{"compound": "orthorhombic PtPdSi2", "space_group": "#31", "method": "rev-vdW-DF2", "formation enthalpy [eV per atom]": -0.56}
{"compound": "trigonal Cd2HgS2Te", "space_group": "#156", "method": "Stillinger-Weber (force field)", "softest optical mode frequency at q = 0 (negative if unstable) [cm^-1]": 47.77}
{"compound": "delafossite LaCuO2", "space_group": "R-3m", "system": "neutral Cu interstitial, under -1.5% of biaxial strain in the (0001) plane (on the ordered crystal's own axes), 28-atom cell", "method": "PBE", "maximum atomic displacement in the host lattice [Å]": 0.149}
{"compound": "trigonal TaWS3Se", "space_group": "#156", "system": "arsenic atom occupying a selenium lattice site (As_Se), sublattice concentration 1/4", "method": "rev-vdW-DF2", "remark": "doubtful", "density of electronic states g(E) within roughly 0.4 eV on either side of the Fermi level [states/eV per atom]": 0.494}
{"compound": "FeNiI4", "space_group": "P21/m", "system": "sheet, 1 layer", "method": "HSE06", "maximum atom-resolved spin moment [μ_B]": 3.598}
{"compound": "trigonal Cu2Al3", "space_group": "#164", "system": "(10-10) surface plane, film 3.6 angstroms in thickness", "method": "LDA", "density of electronic states g(E) within roughly 0.2 eV on either side of the Fermi level [states/eV per atom]": 0.564}
{"compound": "tetragonal Y2Sc3N5", "space_group": "#139", "method": "PET-OMat-S (machine-learned potential)", "softest optical mode frequency at q = 0 (negative if unstable) [cm^-1]": 118.4}
{"compound": "monoclinic Bi2Sb2S3TeSe2", "space_group": "#8", "method": "LDA", "formation enthalpy [eV per atom]": -0.25}
{"compound": "cubic Cd4Se3S", "space_group": "#215", "method": "PBEsol", "θ_D from the mean sound velocity [K]": 188.4}
{"compound": "BaSrNbTiO6", "space_group": "P4/nmm", "method": "r²SCAN", "density of electronic states g(E) within roughly 0.4 eV on either side of the Fermi level [states/eV per atom]": 0.206}
{"compound": "cubic Nb3W", "space_group": "#225", "system": "(110) surface plane, film 4.6 angstroms in thickness", "method": "PBE", "density of electronic states g(E) within roughly 0.2 eV on either side of the Fermi level [states/eV per atom]": 1.407}
{"compound": "trigonal Zn3Si2GeN6", "space_group": "#157", "method": "PBE", "mean atomic volume [Å³/atom]": 11.2}
{"compound": "Ga4Se3S", "space_group": "P3m1", "system": "Fe substituting for Ga (site 4 of 4), under +2% of biaxial strain in the (0001) plane, 1 in 16", "method": "SevenNet-0+D3(BJ) (machine-learned potential)", "substitution energy [eV]": 1.66}
{"compound": "orthorhombic W2MoGe2Si4", "space_group": "#44", "method": "SevenNet-l3i5 (machine-learned potential)", "remark": "without LO-TO splitting", "top zone-centre optical mode [cm^-1]": 430}
{"compound": "monoclinic Ga5N2As3", "space_group": "#8", "system": "neutral arsenic vacancy (V_As) (site 1 of 2), cell size N_atoms = 30", "method": "PBEsol", "remark": "doubtful", "total spin magnetic moment of the cell [μ_B]": 0.104, "maximum atom-resolved spin moment [μ_B]": 0.014}
{"compound": "Sc2AlN3", "space_group": "P-3m1", "method": "r2SCANh", "calculated max. energy gap near E_F [eV]": 1.366, "calculated E_LUMO − E_HOMO [eV]": 1.366}
{"compound": "monoclinic PdNiGeSi", "space_group": "#4", "method": "AM05", "density of electronic states g(E) within roughly 0.4 eV on either side of the Fermi level [states/eV per atom]": 0.339}
{"compound": "GeBi2Te4", "system": "neutral Bi vacancy (site 2 of 2) in a sheet, under +1% of biaxial strain in its plane, 28-atom cell", "method": "PBEsol", "remark": "doubtful", "workfunction [eV]": 5.21}
{"compound": "orthorhombic Hf3WO8", "space_group": "#65", "method": "MACE-MPA-0 (machine-learned potential)", "softest optical mode frequency at q = 0 (negative if unstable) [cm^-1]": 87.33}
{"compound": "monoclinic BaLa2ZrO6", "space_group": "#14", "system": "(001) surface plane, film 9.0 angstroms in thickness", "method": "PBEsol", "E_vac − E_VBM [eV]": 4.34}
{"compound": "orthorhombic NbMnP", "space_group": "#62", "system": "(010) surface plane, film 3.6 angstroms in thickness", "method": "PBE", "net magnetization [Bohr magnetons per atom]": 0.55}
{"compound": "LiLa4CuO8", "space_group": "Cmmm", "system": "neutral O vacancy (next to 1 Cu and 1 Li), 28-atom cell, from the pure elements", "method": "LDA", "formation enthalpy [eV]": 3.01}
{"compound": "tetragonal GeAs", "space_group": "#123", "method": "MACE-MPA-0 (machine-learned potential)", "compression modulus [GPa]": 71}
{"compound": "monoclinic Al6P5As", "space_group": "#6", "system": "neutral phosphorus vacancy (V_P) (site 3 of 5), 24 atoms per supercell, pure elements as reference", "method": "PBEsol", "formation enthalpy [eV]": 3.89}